Computed values

- Ga1 In1 O4 Zn1 in P2/m, pair made of a F interstitial defect and F at the O position, cation-ordered structure, lowest-energy configuration for each charge state: HSE06 hybrid DFT (remark: the supercell may bias an open shell's anisotropy; not checked against measurements) strain derivative of the defect formation energy, dE_f/dε, for biaxial tension in the (001) plane, q = +1, EF at the VBM -151 meV/%, dE^f/dε under [100] uniaxial tension, charge state +1, EF = EV -40 meV/%